{"formula": "MgHg₂", "case": "(001)-oriented film, about 14 Å thick, orientation given in the ordered crystal's axes, with cadmium in place of the outermost mercury", "xc": "DFT-PBEsol", "WF [eV]": 4.03}
{"formula": "IrNiCuAl₃", "sg": "P4mm", "case": "(110) surface, 8.4 Å thick film", "xc": "BLYP", "density of electronic states g(E) within roughly 0.2 eV on either side of the Fermi level [states/eV per atom]": 0.386}
{"formula": "Ti4Mo2AlSn", "sg": "R-3m", "case": "neutral Ti-on-Sn antisite, 32-atom cell, from the pure elements", "xc": "PET-OMat-S (machine-learned potential)", "ΔE_f [eV]": 0.90}
{"formula": "NbWS₄", "sg": "P6̄m2", "xc": "GFN1-xTB (tight binding)", "density of electronic states g(E) within roughly 0.4 eV on either side of the Fermi level [states/eV per atom]": 0.496}